First-principles data

## orthorhombic Nb5Mo (Cmmm)
v2-sregTM results
density of states within about 0.4 eV of the Fermi level: 1.199 states/eV per atom